formula	space group	case	theory	remark	result
monoclinic HfO2	-	Nb_Hf-v_O complex, charge -2, spin 1/2, on the O site with 4 Hf at a mean 2.20 Å, about C1 symmetry, nucleus: Hf with 6 O at 2.10 to 2.22 Å, 3.09 Å from the atom with the most spin	HSE06 hybrid DFT	hardly checked against measurements for such a metal; the isotropic part lacks core polarization	isotropic ¹⁷⁷Hf hyperfine coupling a 19.9 MHz; axial ¹⁷⁷Hf hyperfine coupling b (A∥ = a + 2b) -2.39 MHz
single Co atom on freestanding 1T-PtS2 monolayer with two S vacancies at nearest sites on opposite faces	-	-	RPBE on r2SCAN+rVV10 geometries	the same calculation in r2SCAN+rVV10 missed its lab check; the empty opening is metastable	energy relative to an adatom on the pristine sheet (at the transition state for passing through) -0.91 eV
amorphous ternary oxide containing gallium and zinc in a mole ratio of 1 to 1	-	O atom (bonded to 2 Ga and 1 Zn; 2.82 Å from the defect) at interstitial H (charge +1; as a hydroxyl; nearest metals Ga at 2.4 Å, Zn at 2.6 Å, Zn at 2.9 Å, Ga at 3.2 Å and Zn at 3.2 Å)	r2SCAN meta-GGA	not checked against measurements; a learned potential made the glass; includes a lasting rearrangement of the glass; without the cell's charged background, about 0.2 eV higher per unit of positive charge; with the core hole its sign may differ	initial-state O 1s binding-energy shift (relative to its element's mean in the defect-free film) 0.41 eV; initial-state O 1s binding-energy shift (relative to the same atom without the defect) -0.02 eV
4H-SiC	-	As_i, 4H polytype, neutral, 1 unpaired electron, 1e20 defects/cm³, 300 K, relaxation-time approximation	r2SCAN + T-matrix and Boltzmann transport	this method missed its lab check; leaves out scattering by the defect's spin or reorientation	phonon frequency (below which 50% of the heat is carried) 2.3 THz; phonon mean free path (below which 50% of the heat is carried) 1800 nm
Ge at the coincidence interface of Cu(111) with Ti-terminated TiN(111)	-	substituting for Cu 1.1 Å from the interface plane, one solute atom per 0.66 nm², matched at 4:3 surface cells, rotated by 30°, TiN strained by -2.4% and -2.4%	r2SCAN meta-GGA	not checked against measurements; an idealized interface, with no sites tried inside the TiN	segregation energy from a substitutional site in bulk Cu (negative if bound) -0.57 eV
C2H5 on F/Mo(110) at an F precoverage of 10.7 atoms/nm²	-	1.12 nm² cell	RPBE//rev-vdW-DF2	the same calculation in rev-vdW-DF2 missed its lab check on clean surfaces; the layer rearranges into a higher form than its reference, and a lower one may exist; the layer has a lower arrangement that the search missed	formation energy (against CH4(g) and H2(g)) 1.77 eV; change in adsorption energy from the clean surface (positive if weaker) 0.45 eV
CuAl2	I4/mcm	randomly placed Ag atoms on Al sites, 6.2 per 100 lattice sites, or 9% of the Al sites	LDA on PBEsol geometries	-	density of states at the Fermi level 0.36 states/(eV atom)
Ge vacancy near the interface of pseudomorphic Si on Si0.75Ge0.25(001)	-	2.1 Å into the Si0.75Ge0.25 from interface 1, at a site bonded to 4 Si	r2SCAN meta-GGA	one site in one model; one charge is only metastable; the same calculation in HSE06 missed its lab check	transition level above valence band of Si0.75Ge0.25 (+2/+1) -0.24 eV
bare (100)-oriented ZrN surface	-	ordered monolayer of the phosphonic acid C6H7O3P (R-PO(OH)2 → RPO3H* + ½ H2, R = phenyl), 3.82 molecules per nm², 2 per cell	r2SCAN+rVV10 on rev-vdW-DF2 geometries	not checked against measurements	reaction energy per molecule (from the uncoated surface and the gas, negative if favourable) -4.51 eV; work function of the uncoated surface 2.29 eV
the gas-phase protolysis Si(CH3)(N(CH3)2)(NH2)2 + NH3 → Si(N(CH3)2)(NH2)3 + CH4	-	-	PBE0-D3(BJ)//ωB97X-D3(BJ)	the same calculation in ωB97M-V missed its lab check on activation energies	activation enthalpy at 298 K (from separated reactants, singlet path) 171.5 kJ/mol
reaction [Sn(C3H4N2)(H2O)3]²⁺ + C3H4N2 ⇌ [Sn(C3H4N2)2(H2O)3]²⁺ in aqueous solution	-	ligand, in any protonation state: pyrazole	PBE0-D3(BJ)/SMD//B3LYP-D4 with no outer waters	the same calculation in ωB97M-V/SMD missed its lab check; the method's mean absolute error on like measurements is 10.0 log units	log10 of the binding constant at 25 °C 0.5
non-centrosymmetric orthorhombic Pca21 HfO2 co-substituted with N on 3.12% of the anion positions and H on 3.12% of the anion positions	-	stress-free, Hf32O60N2H2 cell, lowest unconstrained path found for polarization reversal in 32 formula units	DFT (PBEsol)	not checked against measurements	switching barrier 58.1 meV per formula unit
cassiterite (SnO2)	-	In_Sn-Nb_Sn complex, in its lowest form at each charge	DD-r2SCAN	not checked against measurements	relaxation volume (charge +1, Fermi level at the valence band top) 3.3 Å³; relaxation volume (charge +1, Fermi level at the conduction band bottom) 11.9 Å³
non-crystalline In–Ga–Zn oxide with [In]:[Ga]:[Zn] = 1:4:1	-	In atom (with a share of the trapped electrons; neighbours O at 2.15, 2.16, 2.19, 2.39 and 2.43 Å; nearest metal In at 2.84 Å; 3.07 Å from the defect) at interstitial H (charge -1; as a hydroxyl; nearest metals Zn at 2.7 Å, In at 2.7 Å, In at 3.1 Å, Zn at 3.2 Å and Ga at 3.3 Å)	r2SCAN meta-GGA	not checked against measurements; a learned potential made the glass; metals trap two of the electrons, and in HSE06 such forms are almost never as stable as charge +1; without the cell's charged background, about 0.2 eV higher per unit of positive charge; with the core hole its sign may differ	initial-state In 1s binding-energy shift (relative to its element's mean in the defect-free film) 0.28 eV; initial-state In 1s binding-energy shift (relative to the same atom without the defect) 0.58 eV
dissociative ionization of gaseous SnF4(CO) into SnF3(CO) + F⁺ + 2 e⁻ by electron impact	-	-	CCSD(T)//ωB97X-D3(BJ)	not checked against measurements	thermochemical threshold energy at 0 K 22.14 eV
ZrCp(NMe2)3 adsorbed on bare GaN(10-10)	-	coverage 0.55 per nm², intact	HSE06-D3//r2SCAN+rVV10	not checked against measurements; partly dissociated, with a bond stretched by over 18%	adsorption energy (negative if bound) -4.11 eV
amorphous Ga2O3	-	one triplet O2 molecule	PBE0-D3(BJ) on r2SCAN+rVV10 geometries	not checked against measurements; a learned potential made the glass; the search can miss sites where the gas takes an electron or reacts	solution energy at the lowest site (from the free gas, negative if bound, median over 5 cells) 0.83 eV
the aqueous cleavage of the Si-O bond of Si(CH3)(OH)2-OSiH3 (a cluster model of a low-k organosilicate) by OH⁻	-	2 further explicit waters, etchant at 1 mol/L, associative path	r2SCAN-D4/SMD//B3LYP-D4	this method missed its lab check	Gibbs energy barrier at 25 °C (largest rise from the reactants or any minimum reached first) 54.1 kJ/mol; log10 of the Eyring rate per bond in s⁻¹ (25 °C, 1 mol/L of etchant) 3.3
clean β-Si3N4(0001) surface	-	C atom (bonded to N and 3 C; C-N 1.48 Å, C-C 1.54 to 1.57 Å) of intact adsorbed W(NtBu)2(NMe2)2, coverage 0.67 per nm²	r2SCAN ΔSCF on r2SCAN+rVV10 geometries	not checked against measurements; the surface is metastable, as it has a lower form; partly dissociated, with a bond stretched by over 18%	core-level C 1s binding-energy shift (relative to C bonded to N and 3 C in gaseous W(NtBu)2(NMe2)2) 1.49 eV; initial-state part of the C 1s shift (relative to C bonded to N and 3 C in gaseous W(NtBu)2(NMe2)2) 2.53 eV; final-state (screening) part of the C 1s shift (relative to C bonded to N and 3 C in gaseous W(NtBu)2(NMe2)2) -1.04 eV
MgO	-	v_Mg, net spin 4 μB at charge +2 and 3 μB at charge +1	HISS	the spin is unsure; such values missed their lab check	vertical emission energy if radiative (electron capture at charge +2) 5.95 eV; vertical photoionization energy (hole release from charge +2) 1.86 eV
(2×1)-reconstructed Si(100) surface with one Si–NH2 and one Si–H per dimer, all Si–NH2 on the same side of the row	-	Si atom (in SiH3; bonded to 3 H, and to Si of the surface) of reacted Si2H6 (split into H5NSi (with NH2 from the slab, with no bond to the surface) and SiH3 (on Si)), coverage 0.85 per nm²	HSE06 ΔSCF on r2SCAN+rVV10 geometries	not checked against measurements; other products may be lower	core-level Si 2p3/2 binding-energy shift (relative to Si bonded to 3 H and Si in gaseous Si2H6) -2.30 eV
Re	P63/mmc	isolated [10-10] wire in vacuum, 1.05 nm in diameter,, 28 atoms per repeat, 300 K, current along the wire	RPBE on rescaled r2SCAN geometries	not checked against measurements; functionals differ widely on its moments	ballistic conductance 7.97 G₀; ballistic conductance per cross-sectional area 0.704 ×10¹⁵ S/m²; ratio to the bulk's ballistic conductance per area 0.639; ratio to the bulk's conductivity (at the same constant relaxation time) 0.251
ZrC	Fm-3m	in shear on (110) along [1-10], other stresses relaxed	DFT (PBEsol)	past the first instability in r2SCAN	true shear stress (at 14% shear strain) 23.7 GPa; true shear stress (at 17.5% shear strain) 27.4 GPa; true shear stress (at 21% shear strain) 30.0 GPa; true shear stress (at 24.5% shear strain) 31.4 GPa; true shear stress (at 28% shear strain) 31.8 GPa; true shear stress (at 31.5% shear strain) 30.9 GPa
one chlorine atom introduced into the amorphous Al60Ti40 structure	-	mean over cells, without zero-point energy	RPBE on rescaled r2SCAN geometries	not checked against measurements; a site's energy may be too low, if the glass itself settled; a most stable site has a host atom moved to another place, and a lower one may have been missed; the glass itself settled at a site, which makes this unsure; a learned potential made the glass	solution energy at the most stable site (per atom, from Cl2 gas) -0.23 eV